Computed values

DFT (r2SCAN) run on LaSeI (No. 166), (0001)-oriented surface finished: surface energy = 0.02 J/m2
DFT (r2SCAN) run on Sc2O2Se (P63/mmc), (10-10) surface (remark: may be polar) finished: surface energy = 1.68 J/m2
hybrid DFT (HSE06) run on SrIn2O4 (Pnma) finished: calculated least direct gap = 3.57 eV, density = 6.83 g/cm³, energy above competing phases = -46 meV/atom; vs experiment: band gap = 3.6 eV (tunnel structure)
DFT (r2SCAN) run on Y₂BC₂ (No. 139), (110)-oriented surface finished: surface energy = 1.20 J/m2
Meep, on r2SCAN run on RbB6 (Pm-3m) finished: wire-grid extinction ratio at 365 nm = 7.9 dB, wire-grid transmittance at 365 nm = 75 %
r2SCAN+rVV10 run on Li₂Pd₃Au₇ (No. 69) finished: net magnetic moment = 0.00 μB/atom
linear response in r2SCAN run on Sr₇Pd₅ (No. 12) finished: electron-phonon coupling λ in r2SCAN, with any correction for spin-orbit coupling = 0.23
r2SCAN's bands fitted to HSE06's (with spin-orbit coupling) run on ordered CdSe₀.₅S₀.₅ (No. 156) finished: band gap of the bands used, in HSE06 with spin-orbit coupling = 1.58 eV
Ziman's formula (on r2SCAN's electron-phonon coupling, with PBEsol's spin-orbit correction) run on Hf₂Al₄C₅ (No. 166) finished: rise of the phonon-limited resistivity with temperature at 300 K = 0.476 % per K
an optimally tuned hybrid (PBE-based) run on Cu2BeSnS4 (I-42m) finished: tuned share of exact exchange at short range = 25.5 %, spread of the Wannier function that it's tuned on = 0.78 Å²
DFT (r2SCAN) run on Sc₂ZrN₃ (No. 12) finished: least plasma energy over polarisations = 5.58 eV, ratio of the second-greatest to the greatest of the three principal plasma energies = 1, share of sunlight that a flat surface absorbs = 40 %, transmittance of daylight through a film 10 nm thick = 94 %, plasmonic quality −ε1/ε2 at 633 nm = 1.05, reflectance at 633 nm = 46 %
G₀W₀@r2SCAN run on HfNb₃C₄ (No. 221) finished: lifetime of electrons at 2 eV by G0W0 = 8.0 fs, inelastic mean free path of electrons at 2 eV by G0W0 = 3.7 nm, inelastic mean free path of electrons at 5 eV by G0W0 = 1.2 nm, lifetime of holes at 2 eV by G0W0 = 12.9 fs, inelastic mean free path of holes at 2 eV by G0W0 = 9.7 nm
Boltzmann equation in the hybrid HSE06, with Ag's mass set to 300 run on Ag₂In₂TeS₃ (No. 5), temperature: 300, mass of: Ag, mass: 300.0 finished: share of the lattice thermal conductivity that is tunnelling between modes at 300 K by the Boltzmann equation in HSE06, with one element's mass changed = 9.22 %, share of the heat-carrying phonons' scattering that is by four-phonon collisions at 300 K by the Boltzmann equation in HSE06, with one element's mass changed = 23.5 %, free path beyond which half of the heat is carried at 300 K by the Boltzmann equation in HSE06, with one element's mass changed = 47.4 nm, lattice thermal conductivity along a at 300 K by the Boltzmann equation in HSE06, with one element's mass changed = 0.77 W/(m K), lattice thermal conductivity along b at 300 K by the Boltzmann equation in HSE06, with one element's mass changed = 0.63 W/(m K), lattice thermal conductivity along c at 300 K by the Boltzmann equation in HSE06, with one element's mass changed = 0.78 W/(m K)
r2SCAN+rVV10 run on Mg₂Al₂Po₅ (No. 164) finished: formation energy = -0.45 eV/atom
DD-RSH-CAM with spin-orbit coupling run on BaHgO2 (R-3m) finished: calculated band gap = 5.60 eV
DFT (PBEsol) run on Ba₃In (No. 176) finished: formation energy = -0.28 eV/atom